Fe2AlB2 (space group #65)
functional: DFT (r2SCAN)
density: 5.88 g/cm³
energy above competing phases: 5 meV/atom
cohesive energy: 5.37 eV/atom
states at Fermi level: 0.13 per eV per atom

Mg6NiO8 (space group Fm-3m)
functional: r2SCAN+U
bulk modulus: 155 GPa